1. SiO2 on Si3N4, N atom (bonded to 3 Si at 1.71 to 1.78 Å; 3.2 Å from the defect's centre; 0.8 Å into the amorphous SiO2 from the interface) at an N vacancy with added Cl (charge 0; 1.9 Å into the amorphous SiO2 from the interface) in a stack: r2SCAN ΔSCF on HSE06 geometries (remark: atoms' shifts narrowly missed their lab check; one small model of the interface; atoms move off their sites; includes this model's interface dipole) core-level N 1s binding-energy shift (relative to the mean line inside the amorphous Si3N4 without the defect) 1.61 eV
2. monoclinic hafnia, substitutional Sr on the Hf site complexed with substitutional N on the O site, charge -1, on the O site with 3 Hf at 2.04 to 2.14 Å, atom: N with 1 O at 1.54 Å, 3 Hf at 2.05 to 2.56 Å and 1 Sr at 2.68 Å, part of the defect: HSE06 ΔSCF on r2SCAN geometries (remark: such values missed their lab check) core-level N 1s binding-energy shift (relative to N on O's site at charge -1) 2.70 eV
3. Si₀.₅Ge₀.₅(100)-p(2×2) (clean, asymmetric-dimer model), N atom (bonded to 2 C and Hf, and to Si of the surface) of intact adsorbed HfCp(NMe2)3, areal coverage of 0.82 per square nanometer: HSE06 ΔSCF on r2SCAN+rVV10 geometries (remark: not checked against measurements; one random arrangement of the alloy; partly dissociated, with a bond stretched by over 18%; at best metastable, as a reacted form is lower) core-level N 1s binding-energy shift (relative to N bonded to 2 C and Hf in gaseous HfCp(NMe2)3, a mean over 3 such atoms) 1.18 eV
4. bare Cu(111) surface, N atom (in NH; bonded to H, and to 3 Cu of the surface) of the adsorbed product of the step NH2* → NH* + H* (earlier: NH2 is adsorbed alone), areal coverage of 1.14 per square nanometer: r2SCAN ΔSCF on r2SCAN+rVV10 geometries (remark: not checked against measurements; the product may have lower forms) core-level N 1s binding-energy shift (relative to N bonded to 3 H in gaseous NH3, after adding the adsorbate-free surface's work function) -4.36 eV, initial-state part of the N 1s shift (relative to N bonded to 3 H in gaseous NH3, after adding the adsorbate-free surface's work function) 1.21 eV, final-state (screening) part of the N 1s shift (relative to N bonded to 3 H in gaseous NH3, after adding the adsorbate-free surface's work function) -5.57 eV
5. Al₂O₃ on (0001)-oriented Al₀.₂₅Ga₀.₇₅N, N atom (bonded to 2 Al at 1.92 to 1.99 Å and 2 Ga at 1.94 to 1.96 Å; 3.2 Å from the defect's centre; 0.8 Å into the Al0.25Ga0.75N from the interface at the N face (000-1) of Al0.25Ga0.75N) at an N dangling bond (backed by three Ga) with O in place of the N (charge 0; 1.2 Å into the Al0.25Ga0.75N from the interface at the N face (000-1) of Al0.25Ga0.75N) in a stack: PBEsol ΔSCF on HSE06 geometries (remark: atoms' shifts narrowly missed their lab check; one small model of the interface; the glass has partly ordered) core-level N 1s binding-energy shift (relative to the mean line inside the Al0.25Ga0.75N without the defect) 0.05 eV, initial-state part of the N 1s shift (relative to the mean line inside the Al0.25Ga0.75N without the defect) -0.08 eV, final-state (screening) part of the N 1s shift (relative to the mean line inside the Al0.25Ga0.75N without the defect) 0.13 eV
6. OH-terminated α-cristobalite SiO₂(101) bearing 4.9 single Si–OH groups per square nanometer, N atom (in C4H13N2O3Si; bonded to 2 C and Si) of the adsorbed product of the step O-SiH(NMe2)2* + O3 → O-Si(NMe2)2(OOOH)* (earlier: SiH(NMe2)3 binds at O-H and loses NMe2 as HNMe2), areal coverage of 0.61 per square nanometer: HSE06 ΔSCF on r2SCAN+rVV10 geometries (remark: not checked against measurements; the product may have lower forms) core-level N 1s binding-energy shift (relative to N bonded to 2 C and Si in gaseous SiH(NMe2)3) 0.57 eV
7. bare W(110) surface, N atom (in H3N2; bonded to H and N, and to 2 W of the surface) of the adsorbed product of the step N2H4 → NHNH2* + H* (N2H4 dissociates at a bond to H), areal coverage of 0.88 per square nanometer: PBEsol ΔSCF on r2SCAN+rVV10 geometries (remark: not checked against measurements; the product may have lower forms) core-level N 1s binding-energy shift (relative to N bonded to 2 H and N in gaseous N2H4, after adding the adsorbate-free surface's work function) -1.41 eV
8. beta-Si₃N₄ (0001) (clean surface), N atom (bonded to H, C and Si, and to Si of the surface; donating an H bond to N; N-C 1.51 Å, N-Si 2.17 Å, N-surface Si 1.74 Å) of intact adsorbed SiH2(NHtBu)2, areal coverage of 0.67 per square nanometer: PBEsol ΔSCF on r2SCAN+rVV10 geometries (remark: not checked against measurements; the surface is metastable, as it has a lower form; partly dissociated, with a bond stretched by over 18%; at best metastable, as a reacted form is lower) core-level N 1s binding-energy shift (relative to N bonded to H, C and Si in gaseous SiH2(NHtBu)2) 0.29 eV
9. Si3N4 on the polar faces of GaN, N atom (bonded to 1 N at 1.61 Å and 3 Si at 1.74 to 1.99 Å; 1.6 Å from the defect's centre; 4.7 Å into the amorphous Si3N4 from the interface at the Ga face (0001) of GaN) at an N dangling bond (backed by two Si) (charge +1; 3.6 Å into the amorphous Si3N4 from the interface at the Ga face (0001) of GaN) in a stack: r2SCAN ΔSCF on HSE06 geometries (remark: atoms' shifts narrowly missed their lab check; one small model of the interface; includes this model's interface dipole) core-level N 1s binding-energy shift (relative to the mean line inside the GaN without the defect) 2.85 eV
10. bare Si(100), with buckled dimers (p(2×2)), N atom (in C2H6N; bonded to 2 C, and to Si of the surface) of reacted Ta(NMe2)5 (split into C6H18N3Ta (on Si) and 2 × C2H6N (on Si)), coverage 0.85 per nm²: HSE06 ΔSCF on r2SCAN+rVV10 geometries (remark: not checked against measurements; other products may be lower) core-level N 1s binding-energy shift (relative to N bonded to 2 C and Ta in gaseous Ta(NMe2)5, a mean over 5 such atoms) 0.46 eV
11. bare Ir(111) surface, N atom (in C2H5N; bonded to 2 C, and to 2 Ir of the surface) of the adsorbed product of the step NMe2* → MeN=CH2* + H* (earlier: NMe2 is adsorbed alone), areal coverage of 0.98 per square nanometer: PBEsol ΔSCF on r2SCAN+rVV10 geometries (remark: not checked against measurements; the product may have lower forms) core-level N 1s binding-energy shift (relative to N bonded to H and 2 C in gaseous HNMe2, after adding the adsorbate-free surface's work function) -0.53 eV
12. bare Ge(100), with buckled dimers (p(2×2)), N atom (in C6H18N3Ti; bonded to 2 C and Ti, and to Ge of the surface) of the adsorbed product of the step Ti(NMe2)4 → Ti(NMe2)3* + NMe2*, coverage 0.78 per nm²: r2SCAN ΔSCF on r2SCAN+rVV10 geometries (remark: not checked against measurements; the product may have lower forms) core-level N 1s binding-energy shift (relative to N bonded to 2 C and Ti in gaseous Ti(NMe2)4) 1.05 eV, initial-state part of the N 1s shift (relative to N bonded to 2 C and Ti in gaseous Ti(NMe2)4) 2.88 eV, final-state (screening) part of the N 1s shift (relative to N bonded to 2 C and Ti in gaseous Ti(NMe2)4) -1.83 eV
13. MIM structure with a monoclinic HfO₂(010) dielectric, TiN(001) electrodes and 7.5 × 10¹⁴ cm⁻² of excess O, N atom (bonded to 6 Ti at 2.09 to 2.24 Å; 2.9 Å from the defect's centre; 4.4 Å into the electrode from the electrode's other outer plane) at O on N's site (4.4 Å into the electrode from the electrode's outer plane) in a stack: LAK ΔSCF on r2SCAN geometries (remark: atoms' shifts narrowly missed their lab check; one small model of the interface) core-level N 1s binding-energy shift (relative to the same atom without the defect) -0.12 eV